Calculated properties

With r2SCAN+rVV10, we obtain for the reaction O-InMe(dmp)* + H2O → O-In(OH)(dmp)* + CH4 (co-reactant's ligand exchange; following O-H* + InMe2(dmp) → O-InMe(dmp)* + CH4; the grafted In is bonded to one O of the surface; dmp = 3-dimethylaminopropyl) on hydroxylated α-cristobalite SiO$_{2}$(101) (single silanols, 4.9 OH/nm²) (1.63 nm² cell) an ε$_{HOMO}$ of the starting slab relative to the vacuum level of -5.78 eV, a lowest unoccupied energy level of the starting slab with respect to vacuum of -1.01 eV and an out-of-plane dipole moment change per cell from the starting surface to the transition state (outward positive) of 0.21 e Å.
Calculations on the etch step (*N)2(*NH)SiF + HF(g) + HF(g) → (*N)2SiF2 + *NH2 + HF(g) (HF breaking the Si-N back bond (to *NH), with a second HF as the proton's relay) on amorphous Si3N4 with 4.3 NH2 and 4.3 NH per nm² (at the Si that starts bonded to F at 1.61, N at 1.70, N at 1.78 and N at 1.82 Å, whose 1.70 Å bond breaks, 1.16 nm² cell) with r2SCAN+rVV10 (remark: one patch of a glass that a learned potential made; one site of one small amorphous model; the surface is metastable, as it has a lower form) yield a position of the slab's highest filled level prior to reaction, with the vacuum level set to zero of -4.74 eV and a pre-reaction lowest unoccupied energy level of the slab with respect to vacuum of -0.89 eV.